Computed values

When Ta at the (101̄3)[12̄10] symmetric tilt boundary in hexagonal close-packed Ru (replacing Ru, 2.25 solute atoms per nm²) is calculated with r2SCAN + Landauer transport (remark: this method missed its lab check on pure metals' clean boundaries; may not be converged), the specific resistance added to the clean boundary's is 0.105 fΩ m², the specific resistance is 0.424 fΩ m², the mean electron reflection probability is 42.7 % and the Landauer conductance per area is 1.007 ×10¹⁵ S/m². We ran PBEsol + Landauer transport on Al at the Σ3(112)[11̄0] symmetric tilt GB in fcc Cu (replacing Cu, 1.6 solute atoms per nm²) (remark: the same calculation in r2SCAN missed its lab check on pure metals' clean boundaries; may not be converged) and found that its specific resistance added to the clean boundary's is 0.027 fΩ m², its specific resistance is 0.131 fΩ m², its mean electron reflection probability is 12.9 % and its Landauer conductance per area is 0.9831 ×10¹⁵ S/m². When S at the Σ3 (111)[11̄0] symmetric tilt grain boundary in bcc Mo (interstitial segregant, 5.82 atoms/nm² of boundary) is calculated with PBEsol + Landauer transport (remark: the same calculation in r2SCAN missed its lab check on pure metals' clean boundaries; the solute changed the boundary's structure; may not be converged), the specific resistance added to the clean boundary's is 0.444 fΩ m², the specific resistance is 1.22 fΩ m², the mean electron reflection probability is 60.3 % and the Landauer conductance per area is 0.4957 ×10¹⁵ S/m².